First-principles data

According to r2SCAN + SOC, Y5Ge4 (space group Cmce) (r2SCAN structure, axes b < c < a) has a resistivity–mean free path product for transport along a, constant-λ approximation of 327 ×10⁻¹⁶ Ω m², a ρ₀λ product along b (constant mean free path approximation) of 25.7 ×10⁻¹⁶ Ω m², a ρλ along the c axis at constant λ of 24.1 ×10⁻¹⁶ Ω m² and a product of bulk resistivity and electron mean free path ρ_0λ (constant λ, conductivity averaged over directions) of 35.9 ×10⁻¹⁶ Ω m².

According to TASK, hexagonal ZrCuGa (space group P63/mmc, #194) (remark: not checked against measurements; the lattice has imaginary phonons at 295 K in one or more functionals) has a resistivity–mean free path product for transport along a, constant-λ approximation of 12.0 ×10⁻¹⁶ Ω m², a ρλ along the c axis at constant λ of 9.06 ×10⁻¹⁶ Ω m² and an orientation-averaged ρ₀λ figure of merit in the constant-mean-free-path approximation of 10.8 ×10⁻¹⁶ Ω m².

At the HSE06 level, TaRhGe (space group Pnma) (r2SCAN structure, axes b < a < c) shows a resistivity–mean free path product for transport along a, constant-λ approximation of 79.0 ×10⁻¹⁶ Ω m², a ρ₀λ product along b (constant mean free path approximation) of 57.2 ×10⁻¹⁶ Ω m², a ρλ along the c axis at constant λ of 86.2 ×10⁻¹⁶ Ω m² and a product of bulk resistivity and electron mean free path ρ_0λ (constant λ, conductivity averaged over directions) of 71.9 ×10⁻¹⁶ Ω m².

At the LAK level, Ta3Ru5B2 (space group P4/mbm) (r2SCAN structure) shows a resistivity–mean free path product for transport along a, constant-λ approximation of 226 ×10⁻¹⁶ Ω m², a ρλ along the c axis at constant λ of 15.5 ×10⁻¹⁶ Ω m² and a product of bulk resistivity and electron mean free path ρ_0λ (constant λ, conductivity averaged over directions) of 40.9 ×10⁻¹⁶ Ω m².

According to HSE06, cubic Li2RhGa (space group F-43m, #216) (remark: not checked against measurements) has a ρ₀λ figure of merit in the constant-mean-free-path approximation of 9.47 ×10⁻¹⁶ Ω m².

According to LAK, tetragonal Zr2Sb (space group I4/mmm, #139) (DFT-r2SCAN optimised crystal structure) has a resistivity–mean free path product for transport along a, constant-λ approximation of 14.1 ×10⁻¹⁶ Ω m², a ρλ along the c axis at constant λ of 32.6 ×10⁻¹⁶ Ω m² and a product of bulk resistivity and electron mean free path ρ_0λ (constant λ, conductivity averaged over directions) of 17.4 ×10⁻¹⁶ Ω m².

At the HSE06 level, tetragonal IrIn3 (space group P42/mnm, #136) (DFT-r2SCAN optimised crystal structure) shows a resistivity–mean free path product for transport along a, constant-λ approximation of 54.0 ×10⁻¹⁶ Ω m², a ρλ along the c axis at constant λ of 44.4 ×10⁻¹⁶ Ω m² and a product of bulk resistivity and electron mean free path ρ_0λ (constant λ, conductivity averaged over directions) of 50.4 ×10⁻¹⁶ Ω m².

According to HSE06, YPtSi (space group Pnma) (r2SCAN structure, axes b < a < c) has a resistivity–mean free path product for transport along a, constant-λ approximation of 22.7 ×10⁻¹⁶ Ω m², a ρ₀λ product along b (constant mean free path approximation) of 11.0 ×10⁻¹⁶ Ω m², a ρλ along the c axis at constant λ of 22.9 ×10⁻¹⁶ Ω m² and a product of bulk resistivity and electron mean free path ρ_0λ (constant λ, conductivity averaged over directions) of 16.8 ×10⁻¹⁶ Ω m².

According to LAK, orthorhombic YRuSi (space group Pnma, #62) (relaxed using the r2SCAN functional, b the shortest axis and c the longest) has a resistivity–mean free path product for transport along a, constant-λ approximation of 30.8 ×10⁻¹⁶ Ω m², a ρ₀λ product along b (constant mean free path approximation) of 12.0 ×10⁻¹⁶ Ω m², a ρλ along the c axis at constant λ of 16.9 ×10⁻¹⁶ Ω m² and a product of bulk resistivity and electron mean free path ρ_0λ (constant λ, conductivity averaged over directions) of 17.2 ×10⁻¹⁶ Ω m².

At the HSE06 level, orthorhombic HfPtSi (space group Pnma, #62) (relaxed using the r2SCAN functional, b the shortest axis and c the longest) (remark: its Fermi surface is small, so slight doping could change this greatly) shows a resistivity–mean free path product for transport along a, constant-λ approximation of 224 ×10⁻¹⁶ Ω m², a ρ₀λ product along b (constant mean free path approximation) of 116 ×10⁻¹⁶ Ω m², a ρλ along the c axis at constant λ of 248 ×10⁻¹⁶ Ω m² and a product of bulk resistivity and electron mean free path ρ_0λ (constant λ, conductivity averaged over directions) of 175 ×10⁻¹⁶ Ω m².

According to LAK, LuPdIn (space group P-62m) (r2SCAN structure) has a resistivity–mean free path product for transport along a, constant-λ approximation of 23.5 ×10⁻¹⁶ Ω m², a ρλ along the c axis at constant λ of 9.21 ×10⁻¹⁶ Ω m² and a product of bulk resistivity and electron mean free path ρ_0λ (constant λ, conductivity averaged over directions) of 15.5 ×10⁻¹⁶ Ω m².

At the r2SCAN + SOC level, Cu2Cd Laves phase (space group P63/mmc, #194) (DFT-r2SCAN optimised crystal structure) shows a resistivity–mean free path product for transport along a, constant-λ approximation of 8.97 ×10⁻¹⁶ Ω m², a ρλ along the c axis at constant λ of 10.9 ×10⁻¹⁶ Ω m² and a product of bulk resistivity and electron mean free path ρ_0λ (constant λ, conductivity averaged over directions) of 9.54 ×10⁻¹⁶ Ω m².

At the LAK level, tetragonal Zr2PdH2 (space group I4/mmm, #139) (DFT-r2SCAN optimised crystal structure) shows a resistivity–mean free path product for transport along a, constant-λ approximation of 9.07 ×10⁻¹⁶ Ω m², a ρλ along the c axis at constant λ of 9.50 ×10⁻¹⁶ Ω m² and a product of bulk resistivity and electron mean free path ρ_0λ (constant λ, conductivity averaged over directions) of 9.21 ×10⁻¹⁶ Ω m².

According to LAK, hexagonal YRh5 (space group P6/mmm, #191) (DFT-r2SCAN optimised crystal structure) has a resistivity–mean free path product for transport along a, constant-λ approximation of 8.73 ×10⁻¹⁶ Ω m², a ρλ along the c axis at constant λ of 5.45 ×10⁻¹⁶ Ω m² and a product of bulk resistivity and electron mean free path ρ_0λ (constant λ, conductivity averaged over directions) of 7.27 ×10⁻¹⁶ Ω m².

According to r2SCAN + SOC, Zr2Cd (space group I4/mmm) (r2SCAN structure) has a resistivity–mean free path product for transport along a, constant-λ approximation of 11.5 ×10⁻¹⁶ Ω m², a ρλ along the c axis at constant λ of 17.8 ×10⁻¹⁶ Ω m² and a product of bulk resistivity and electron mean free path ρ_0λ (constant λ, conductivity averaged over directions) of 13.0 ×10⁻¹⁶ Ω m².

At the LAK level, D011 Al3Ni (structure optimized with r2SCAN, axes chosen so that b > a > c) shows a resistivity–mean free path product for transport along a, constant-λ approximation of 18.4 ×10⁻¹⁶ Ω m², a ρ₀λ product along b (constant mean free path approximation) of 12.7 ×10⁻¹⁶ Ω m², a ρλ along the c axis at constant λ of 16.3 ×10⁻¹⁶ Ω m² and a product of bulk resistivity and electron mean free path ρ_0λ (constant λ, conductivity averaged over directions) of 15.4 ×10⁻¹⁶ Ω m².

At the HSE06 level, Y2Mo3Si4 (space group P21/c) (r2SCAN structure, axes c < a < b) shows a product of bulk resistivity and electron mean free path ρ_0λ (constant λ, conductivity averaged over directions) of 68.0 ×10⁻¹⁶ Ω m².

At the r2SCAN level, hexagonal YPtAs (space group P63/mmc, #194) (DFT-r2SCAN optimised crystal structure) shows a resistivity–mean free path product for transport along a, constant-λ approximation of 41.9 ×10⁻¹⁶ Ω m², a ρλ along the c axis at constant λ of 20.4 ×10⁻¹⁶ Ω m² and a product of bulk resistivity and electron mean free path ρ_0λ (constant λ, conductivity averaged over directions) of 31.0 ×10⁻¹⁶ Ω m².

According to r2SCAN + SOC, hexagonal LaMgAg (space group P-62m, #189) (DFT-r2SCAN optimised crystal structure) has a resistivity–mean free path product for transport along a, constant-λ approximation of 22.8 ×10⁻¹⁶ Ω m², a ρλ along the c axis at constant λ of 11.2 ×10⁻¹⁶ Ω m² and a product of bulk resistivity and electron mean free path ρ_0λ (constant λ, conductivity averaged over directions) of 17.0 ×10⁻¹⁶ Ω m².

According to LAK, orthorhombic Mo3CoB3 (space group Cmcm, #63) (r²SCAN geometry, a < b < c setting) has a resistivity–mean free path product for transport along a, constant-λ approximation of 14.1 ×10⁻¹⁶ Ω m², a ρ₀λ product along b (constant mean free path approximation) of 21.9 ×10⁻¹⁶ Ω m², a ρλ along the c axis at constant λ of 13.1 ×10⁻¹⁶ Ω m² and a product of bulk resistivity and electron mean free path ρ_0λ (constant λ, conductivity averaged over directions) of 15.5 ×10⁻¹⁶ Ω m².

At the RPBE level, cubic MgNi2Sn (space group Fm-3m, #225) (remark: not checked against measurements) shows a ρ₀λ figure of merit in the constant-mean-free-path approximation of 8.51 ×10⁻¹⁶ Ω m².

According to HSE06, hexagonal HfOs2 (space group P63/mmc, #194) (DFT-r2SCAN optimised crystal structure) has a resistivity–mean free path product for transport along a, constant-λ approximation of 21.0 ×10⁻¹⁶ Ω m², a ρλ along the c axis at constant λ of 11.5 ×10⁻¹⁶ Ω m² and a product of bulk resistivity and electron mean free path ρ_0λ (constant λ, conductivity averaged over directions) of 16.5 ×10⁻¹⁶ Ω m².

At the RPBE level, L12 ZrIr3 (remark: not checked against measurements) shows a ρ₀λ figure of merit in the constant-mean-free-path approximation of 8.25 ×10⁻¹⁶ Ω m².

At the LAK level, tetragonal Hg2Cd (space group I4/mmm, #139) (DFT-r2SCAN optimised crystal structure) (remark: the lattice has imaginary phonons at 295 K in one or more functionals) shows a resistivity–mean free path product for transport along a, constant-λ approximation of 13.4 ×10⁻¹⁶ Ω m², a ρλ along the c axis at constant λ of 9.49 ×10⁻¹⁶ Ω m² and a product of bulk resistivity and electron mean free path ρ_0λ (constant λ, conductivity averaged over directions) of 11.8 ×10⁻¹⁶ Ω m².

According to r2SCAN, L12 ScIn3 (DFT-r2SCAN optimised crystal structure) has a ρ₀λ figure of merit in the constant-mean-free-path approximation of 11.1 ×10⁻¹⁶ Ω m².

At the HSE06 level, hexagonal Os (space group P63/mmc, #194) (remark: not checked against measurements) shows a resistivity–mean free path product for transport along a, constant-λ approximation of 6.78 ×10⁻¹⁶ Ω m², a ρλ along the c axis at constant λ of 4.38 ×10⁻¹⁶ Ω m² and an orientation-averaged ρ₀λ figure of merit in the constant-mean-free-path approximation of 5.74 ×10⁻¹⁶ Ω m².

At the r2SCAN level, half-Heusler MgNiBi (space group F-43m, #216) (remark: not checked against measurements) shows a ρ₀λ figure of merit in the constant-mean-free-path approximation of 11.2 ×10⁻¹⁶ Ω m².

At the PBEsol level, cubic Mg3Ni2Ga (space group Fd-3m, #227) (DFT-r2SCAN optimised crystal structure) shows a ρ₀λ figure of merit in the constant-mean-free-path approximation of 15.2 ×10⁻¹⁶ Ω m².

At the LAK level, hexagonal ScOs2 (space group P63/mmc, #194) (remark: not checked against measurements) shows a resistivity–mean free path product for transport along a, constant-λ approximation of 17.6 ×10⁻¹⁶ Ω m², a ρλ along the c axis at constant λ of 6.23 ×10⁻¹⁶ Ω m² and an orientation-averaged ρ₀λ figure of merit in the constant-mean-free-path approximation of 10.9 ×10⁻¹⁶ Ω m².

According to LAK, tetragonal HfCo2Si2 (space group I4/mmm, #139) (remark: not checked against measurements) has a resistivity–mean free path product for transport along a, constant-λ approximation of 17.5 ×10⁻¹⁶ Ω m², a ρλ along the c axis at constant λ of 9.00 ×10⁻¹⁶ Ω m² and an orientation-averaged ρ₀λ figure of merit in the constant-mean-free-path approximation of 13.3 ×10⁻¹⁶ Ω m².

According to PBEsol, hexagonal TaB2 (DFT-r2SCAN optimised crystal structure) has a resistivity–mean free path product for transport along a, constant-λ approximation of 5.85 ×10⁻¹⁶ Ω m², a ρλ along the c axis at constant λ of 5.64 ×10⁻¹⁶ Ω m² and a product of bulk resistivity and electron mean free path ρ_0λ (constant λ, conductivity averaged over directions) of 5.78 ×10⁻¹⁶ Ω m².

At the r2SCAN + SOC level, hexagonal La2B3Cl (space group P-6m2, #187) (DFT-r2SCAN optimised crystal structure) shows a resistivity–mean free path product for transport along a, constant-λ approximation of 46.4 ×10⁻¹⁶ Ω m², a ρλ along the c axis at constant λ of 34.2 ×10⁻¹⁶ Ω m² and a product of bulk resistivity and electron mean free path ρ_0λ (constant λ, conductivity averaged over directions) of 41.5 ×10⁻¹⁶ Ω m².